Computed values

Crystal, Space group, Case, Method, Remark, Result
Cs2NaMnH6, P-3m1, "neutral Mn vacancy, 60-atom cell", HSE, -, calculated widest gap near the Fermi level 1.673 eV; net spin moment of the cell 13 μB; largest spin moment on one atom 2.417 μB
trigonal Ca2LaGa6, P-31m, "neutral Ga monovacancy, 54-atom cell, from the pure elements", GGA-PBEsol, -, defect formation energy 1.84 eV
LiO2Cl, P42/ncm, -, r²SCAN, -, hole mass (harmonic mean over directions) 4.739 m_e
tetragonal BaIrRhB2, I-4m2, "(1 0 0) slab, 5.8 Å film", HSE, -, density of states within about 0.2 eV of the Fermi level 0.332 states/eV per atom
rhombohedral CdZn4Se2Te3, R3m, -, PET-OMat-S (machine-learned potential), -, elastic constant C44 14.72 GPa; Poisson's ratio (Hill average) 0.311; longitudinal speed of sound in a polycrystal 3.579 km/s; transverse speed of sound in a polycrystal 1.874 km/s; elastic Debye temperature 204.5 K
tetragonal SrAc2S2H4, I4/mmm, -, r2SCAN+SOC, -, volume 19.1 Å³/atom
monoclinic Y3Cu4Si2, C2/m, "(0 0 1) slab, 15.3 Å film", HISS, "doubtful: the cells may differ in a second way, such as a distortion that only some of them made, so their differences needn't come from the stated change", density of states within about 0.2 eV of the Fermi level 0.352 states/eV per atom
orthorhombic GaAl3SbPAs2, Amm2, -, vdW-DF3-opt2, doubtful, mean electron mass 0.16 m_e
Ti3In2, -, "(10-11) film, about 8 Å thick ({411} on the underlying cubic axes), with Tl for the outermost In", MGGAC, -, density of states within about 0.2 eV of the Fermi level 0.674 states/eV per atom; spin polarisation near the Fermi level 8.52 %; largest spin moment on one atom 1.080 μB
CoCNO2H5Cl2, C2/c, "neutral H vacancy (site 2 of 3), 48-atom cell", rVV10, doubtful: the cell isn't fully relaxed, net spin moment of the cell 12.94 μB; largest spin moment on one atom 2.576 μB
monoclinic VPt2SSe5, Cm, "freestanding sheet, 2 layers", DFT-LDA, -, largest spin moment on one atom 1.147 μB
orthorhombic LaCe3In2Ge4, Amm2, -, MACE-MPA-0 (machine-learned potential), -, volume 25.1 Å³/atom